Simulation summary

According to DFT (PBEsol), Br7Mn2Rb3(001) (space group I4/mmm, tetragonal) (13.6 Å thick film) (remark: not the ground state) has a valence band maximum below the vacuum level of 3.91 eV.